DFT results

PBE0-D3(BJ)//ωB97X-D3(BJ) run on dissociative electron attachment to gas-phase CH2FCH2F giving CH2FCHF⁻ (a weakly bound complex of fragments) + H, parent molecule: 1,2-difluoroethane (remark: not checked against measurements) finished: thermodynamic energy threshold E_thr at 0 K = 2.12 eV
CCSD(T)//ωB97X-D3(BJ) run on gas-phase dissociative electron attachment e⁻ + GaMe2(NH2) → GaMe2 + NH2⁻ (remark: not checked against measurements) finished: thermodynamic energy threshold E_thr at 0 K = 3.34 eV
B2GP-PLYP-D3(BJ)//ωB97X-D3(BJ) run on gas-phase dissociative ionization e⁻ + Nb(NMe2)5 → Nb(NMe2)4⁺ + NMe2 + 2 e⁻ (remark: not checked against measurements) finished: thermodynamic energy threshold E_thr at 0 K = 6.99 eV
r²SCAN-D4//ωB97X-D3(BJ) run on the gas-phase dissociative ionization e⁻ + MeCHO → HCO + CH3⁺ + 2 e⁻, parent molecule: acetaldehyde finished: thermodynamic energy threshold E_thr at 0 K = 13.48 eV
B2GP-PLYP-D3(BJ)//ωB97X-D3(BJ) run on the gas-phase dissociative ionization e⁻ + GeMe3(NHtBu) → GeMe2(NHtBu)⁺ + CH3 + 2 e⁻ (remark: not checked against measurements) finished: thermodynamic energy threshold E_thr at 0 K = 8.86 eV
ωB97M-V//ωB97X-D3(BJ) run on gas-phase dissociative electron attachment e⁻ + GaMe2(NiPr2) → GaMe(NiPr2) + CH3⁻ (remark: not checked against measurements) finished: thermodynamic energy threshold E_thr at 0 K = 3.25 eV
B2GP-PLYP-D3(BJ)//ωB97X-D3(BJ) run on polar dissociation of an isolated CF3CHFCF3 molecule to CF3CHFCF2⁺ and F⁻ by electron impact, parent molecule: 1,1,1,2,3,3,3-heptafluoropropane (remark: not checked against measurements) finished: thermodynamic energy threshold E_thr at 0 K = 10.57 eV
ωB97M-V//ωB97X-D3(BJ) run on dissociative electron attachment to gas-phase AlCl(OSiH3) producing AlCl⁻ and SiH3O (remark: not checked against measurements) finished: thermodynamic energy threshold E_thr at 0 K = 3.46 eV
r²SCAN-D4//ωB97X-D3(BJ) run on the gas-phase dissociative electron attachment e⁻ + W(CO)5(PH3) → W(CO)4(PH3)⁻ + CO (remark: not checked against measurements) finished: thermodynamic energy threshold E_thr at 0 K = 0.15 eV
CCSD(T)//ωB97X-D3(BJ) run on CoI(g) + e⁻ → Co⁻(g) + I(g) (remark: not checked against measurements; includes a large, rough spin-orbit shift) finished: thermodynamic energy threshold E_thr at 0 K = 1.78 eV
PBE0-D3(BJ)//ωB97X-D3(BJ) run on gas-phase ion-pair formation e⁻ + RuMeF3 → RuMeF2⁺ + F⁻ + e⁻ (remark: not checked against measurements; a ground state's spin is unsure) finished: thermodynamic energy threshold E_thr at 0 K = 9.53 eV
r²SCAN-D4//ωB97X-D3(BJ) run on gas-phase dissociative electron attachment e⁻ + InHMeCl → InMeCl⁻ + H (remark: not checked against measurements) finished: thermodynamic energy threshold E_thr at 0 K = 0.77 eV
B2GP-PLYP-D3(BJ)//ωB97X-D3(BJ) run on the gas-phase dissociative ionization e⁻ + MgMe(NH2) → Mg(NH2)⁺ + CH3 + 2 e⁻ (remark: not checked against measurements) finished: thermodynamic energy threshold E_thr at 0 K = 9.78 eV
B2GP-PLYP-D3(BJ)//ωB97X-D3(BJ) run on dissociative electron attachment to gas-phase W(C6H6)(CO)2 producing W(CO)2⁻ and C6H6 (remark: not checked against measurements) finished: thermodynamic energy threshold E_thr at 0 K = 2.22 eV
PBE0-D3(BJ)//ωB97X-D3(BJ) run on polar dissociation of an isolated GeHBr3 molecule to GeBr3⁺ and H⁻ by electron impact (remark: not checked against measurements) finished: thermodynamic energy threshold E_thr at 0 K = 10.55 eV
ωB97M-V//ωB97X-D3(BJ) run on dissociative attachment of a free electron to CHF2CF2 (gas phase, products CHF2CF⁻ and F), parent molecule: 1,1,2,2-tetrafluoroethyl radical (remark: not checked against measurements) finished: thermodynamic energy threshold E_thr at 0 K = 3.26 eV